## aqueous cleavage of the Si-O bond of Si(OH)2-O in the ring Si(OH)2O(Si(OH)2O)3 (a cluster model of SiO2) by water (helped by H3PO4), 3 added explicit waters, c(etchant) = 1 mol/L, along the associative path
ωB97M-V/C-PCM//B3LYP-D4 results
remark: this method missed its lab check
Gibbs energy of the product complex relative to the separated reactants (25 °C): 11.2 kJ/mol

## Cr at the bcc Mo Σ13 (431)[-111] symmetric tilt boundary, Mo substitutional site, 3.5 Å off the boundary plane, 1 solute/1.01 nm²
DFT (r2SCAN) results
remark: this method missed its lab check
segregation energy from a substitutional site in bulk Mo (negative if bound): 0.07 eV

## hydroxylated monoclinic HfO2(001), with 7.6 bridging OH per nm², C atom (in C11H24HfN3; bonded to H, 2 C and Hf; one of 5 alike) of reacted HfCp(NMe2)3 (turned into C11H24HfN3 (with H from the slab, on Hf and O)), coverage 0.95 per nm²
r2SCAN+rVV10 results
remark: other products may be lower
bond length C-H: 1.07 Å
shortest bond length C-C: 1.40 Å
longest bond length C-C: 1.41 Å
bond length C-Hf: 2.68 Å
height above the adsorbate-free surface's top heavy atom: 4.3 Å

## amorphous In-Ga-O with In:Ga = 1:5, O atom (bonded to 4 Ga; 3.03 Å from the defect) at an O vacancy (charge 0; the missing O was bonded to 3 Ga; nearest metals Ga at 1.4 Å, Ga at 1.7 Å, Ga at 2.8 Å, Ga at 3.1 Å and Ga at 3.3 Å)
HSE06 on r2SCAN geometries results
remark: such values missed their lab check; a learned potential made the glass; includes a lasting rearrangement of the glass; the sign means little, as η is near 1
quadrupole coupling C_Q of ¹⁷O: 2.78 MHz

## HfZrO4 (Pc), S on O's site, on the O site with 2 Hf + 1 Zr neighbours at a mean 2.11 Å, net spin 0 μB at charge +4 and 1 μB at charge +3, in a metastable form at charge +4
hybrid DFT (HSE06) results
remark: it has rearranged away from the named sites; one charge is never the lowest (negative U)
mass-weighted displacement ΔQ between the charge states (+4/+3): 3.69 amu^½ Å
largest displacement of an atom between the charge states (+4/+3): 0.26 Å

## amorphous In-Zn-O with In:Zn = 1:3, O atom (bonded to 1 In and 3 Zn; 2.44 Å from the defect) at interstitial H (charge -1; as a hydroxyl; nearest metals Zn at 2.4 Å, Zn at 2.4 Å, Zn at 2.7 Å, Zn at 2.8 Å and Zn at 2.9 Å)
HSE06 on r2SCAN geometries results
remark: such values missed their lab check; a learned potential made the glass; it may ionize in a larger cell; metals trap two of the electrons, and in HSE06 such forms are almost never as stable as charge +1; includes a lasting rearrangement of the glass
quadrupole coupling C_Q of ¹⁷O: -3.23 MHz

## clean NiSi(010) (Pnma setting, b the shortest axis), B atom (bonded to 3 H, and to Si and 2 Ni of the surface) of intact adsorbed BH3, surface coverage 0.89 nm⁻²
r2SCAN+rVV10 results
remark: the thin slab distorts; the surface is metastable, as it has a lower form
shortest bond length B-H: 1.19 Å
longest bond length B-H: 1.31 Å
bond length B-Si (to the surface): 2.05 Å
shortest bond length B-Ni (to the surface): 2.12 Å
longest bond length B-Ni (to the surface): 2.20 Å
height above the adsorbate-free surface's top heavy atom: 1.6 Å

## the aqueous cleavage of the Si-O bond of Si(OH)F2-OSi(OH)3 (a cluster model of SiO2) by F⁻ with NH4⁺, 3 further explicit waters, etchant at 1 mol/L, its parts already together, associative path
ωB97M-V/SMD//B3LYP-D4 results
remark: this method missed its lab check
Gibbs energy of the reactant complex relative to the separated reactants (25 °C): -4.1 kJ/mol
Gibbs energy of the first transition state relative to the separated reactants (Si-F forms, 25 °C): 14.8 kJ/mol
Gibbs energy of the first intermediate relative to the separated reactants (adduct, 25 °C): -28.1 kJ/mol
Gibbs energy of the second transition state relative to the separated reactants (Si-O forms, 25 °C): 8.3 kJ/mol
Gibbs energy of the second intermediate relative to the separated reactants (adduct, 25 °C): 0.1 kJ/mol
Gibbs energy of the third transition state relative to the separated reactants (3 H transfers, 25 °C): 39.1 kJ/mol

## 4H-silicon carbide, nearest-neighbor F_{i}–Ga_{Si} pair, 4H polytype, charge -1, spin 1/2, on the hexagonal site of Si, about C1 symmetry, nucleus: F with 2 Si at 1.79 to 1.97 Å and 1 Ga at 1.95 Å, part of the defect, 2.25 Å from the atom with the most spin
r2SCAN on HSE06 geometries results
remark: this charge is never the stable one
net spin on the atom (in its Voronoi cell): 0.057 electrons

## CdF2 (111) surface, reaction Cd* + 2 F* + HNMe2(g) → Cd vacancy + CdF(NMe2)(g) + HF(g) at a top Cd atom (originally bonded to 7 F), lateral cell area of 1.50 nm²
r2SCAN+rVV10 results
remark: this method missed its lab check on which materials etch
overall reaction energy per atom removed: 5.37 eV

## nitrogen-doped polar orthorhombic ZrO2 (space group Pca2_1), N on 3.12% of anion sites, compensating V_O on 1.56% of O sites, (111) thin film, ε_biaxial = 0%, Zr32O61N2 supercell, coherent switching by interchange of the polar and spacer layers
r2SCAN+rVV10 results
volume per cation site (at the transition state): 34.07 Å³
calculated band gap (at the transition state): 3.48 eV

## free-standing (001) slab of antipolar orthorhombic (Pbca) Hf0.5Zr0.5O2 with 6 cation layers, Miller indices for a 10.0 × 5.2 × 5.1 Å cell, alternating Hf and Zr planes, unpassivated, 2 La_Hf + 1 V_O per 53 Å² cell, dopants in the surface cation layer
r2SCAN on r2SCAN+rVV10 geometries results
remark: not checked against measurements
solution energy (taking up hexagonal La2O3 and giving off monoclinic HfO2): -0.938 eV per La
change on doping in the vacuum-level step (face near the dopants minus far face): -1.40 eV

## Ga-site-doped InGaZnO4 (R3m, Si/(Si + Ga) = 4 at.%, N_Si = 4.9×10²⁰ cm⁻³), Ga and Zn ordered into separate layers, periodic impurities in the neutral charge state, lattice vectors from r2SCAN before doping, SOC off
LAK on r2SCAN geometries results
remark: the same calculation in HSE06 missed its lab check
calculated change in the band gap on doping (between the host-like band edges): -0.006 eV

## Os/Pt(100) (single adatom)
r2SCAN+rVV10 results
remark: the adatom is metastable, as it's lower once it enters or rearranges the surface
energy change on exchange with a surface atom: -0.380 eV

## aqueous In-N scission with HF2⁻ as the etching species (In(OH)2(H2O)-NHIn(OH)2(H2O) cluster for InN), 3 additional explicit waters, etchant concentration 1 mol/L, via initial coordination of the entering group to the metal
ωB97M-V/SMD//B3LYP-D4 results
remark: this method missed its lab check; the change with temperature is unreliable; the metal has fewer neighbors than in many solids, so may react far more easily than its film; the metal may hold too few waters; ωB97M-V's barriers on metals are below measured ones; forms with a further bridge, which can be much lower, were left out
Gibbs energy barrier at 80 °C (largest rise from the reactants or any minimum reached first): 60.4 kJ/mol
log10 of the Eyring rate per bond in s⁻¹ (80 °C, 1 mol/L of etchant): 3.9

## amorphous In-Zn-O with In:Zn = 1:5, O atom (bonded to 1 In and 3 Zn; 2.75 Å from the defect) (the higher in coupling of 2 such) at an O vacancy holding two H (charge 0; as two H on metals; the missing O was bonded to 4 Zn; nearest metals Zn at 1.9 Å, Zn at 1.9 Å, Zn at 2.3 Å, Zn at 2.4 Å and Zn at 3.1 Å)
HSE06 on r2SCAN geometries results
remark: such values missed their lab check; a learned potential made the glass
quadrupole coupling C_Q of ¹⁷O: 2.48 MHz

## the product complex of the gas-phase protolysis Al(CH3)2Cl + H2O2 → Al(CH3)(OOH)Cl + CH4, singlet
PBE0-D3(BJ)//ωB97X-D3(BJ) results
remark: not checked against measurements
enthalpy at 298 K relative to the separated reactants: -147.4 kJ/mol

## gaseous AlI, name: aluminium monoiodide
G0W0@ωB97X-D3(BJ)//ωB97X-D3(BJ) results
remark: not checked against measurements
binding energy of occupied level 2 (counted from the highest, with levels of like energy grouped): 10.0 eV
binding energy of occupied level 3 (counted from the highest, with levels of like energy grouped): 12.7 eV
binding energy of occupied level 4 (counted from the highest, with levels of like energy grouped): 20.8 eV

## Rh (Fm-3m), adsorbed atomic H on the (111) surface, unreconstructed, with the B step (close-packed, with a triangular microfacet), on the vicinal (332) surface with terraces 12.3 Å wide, one H per 8.0 Å of step, with H at the step, in an fcc hollow, bonded to 2 Rh of the step's edge and 1 Rh of the terrace
DFT-PBEsol results
remark: not checked against measurements
energy relative to its best terrace site: -0.02 eV

## Co replacing Al at the coincidence heterointerface of Al3Sc(111) and the Ti-terminated (111) face of TiN, solute at an Al site, 1.1 Å from the interface plane, 0.87 nm² of interface per solute atom, matching 1:4 surface unit cells, rotated 0°, TiN at -3.4% and -3.4% strain
DFT (r2SCAN) results
remark: not checked against measurements; an idealized interface, with no sites tried inside the TiN
segregation energy from a substitutional site in bulk Al3Sc (negative if bound): 0.54 eV

## beta-gallium oxide (C2/m, No. 12), nearest-neighbor Li_{Ga}–Fe_{Ga} pair, charge -2, spin 5/2, on the Ga site with 6 O at a mean 2.00 Å and the Ga site with 6 O at a mean 2.00 Å, about C1 symmetry, nucleus: O with 2 Ga at 1.81 to 1.93 Å, 1 Fe at 2.01 Å and 1 Li at 2.28 Å, 2.01 Å from the atom with the most spin
hybrid DFT (HSE06) results
principal ¹⁷O hyperfine value (smallest in size): -9.83 MHz
principal ¹⁷O hyperfine value (middle in size): -11.3 MHz
principal ¹⁷O hyperfine value (largest in size): -18.1 MHz
core-polarization part of the isotropic ¹⁷O hyperfine coupling: 2.62 MHz

## complex of one nitrogen vacancy and 2 hydrogen atoms near the interface of Si3N4 on the polar surfaces of Al0.25Ga0.75N, 1.4 Å deep in Al0.25Ga0.75N, measured from interface 1, its cation face (0001) adjoining Si3N4
DFT (r2SCAN) results
remark: one site in one model; the passivant doesn't stay bonded at the defect; its depth differs with its charge; the same calculation in HSE06 missed its lab check
transition level above valence band of Al0.25Ga0.75N (+3/+1): 1.55 eV

## reaction Al(C2H5)2* + RuCl2(CO)3* → Al(C2H5)2Cl* + RuCl(CO)3* on the Al/Ru-terminated RuAl(110) surface
optB88-vdW//rev-vdW-DF2 results
remark: this method puts whole depositions too far uphill
reaction energy (each species adsorbed separately): -0.85 eV

## GaN(0001), with OH on three in four of the top Ga atoms and H2O on the rest, C atom (in C5HF6O2, which has no bond to the surface; bonded to O and 2 C; one of 2 alike) of reacted hexafluoroacetylacetone (enol) (split into C5HF6O2 (with no bond to the surface) and H (on O)), coverage 0.95 per nm²
r2SCAN on r2SCAN+rVV10 geometries results
remark: the slab has an unscreened polarization field; the surface is metastable, as it has a lower form; other products may be lower; less sure, as electrons probably drifted into a level that the hole pulls down
Bader charge of C (with the core hole, counting its charge): -0.21 e
adsorbate's gain of Bader electrons with the core hole (which overstates the charge transfer): 0.13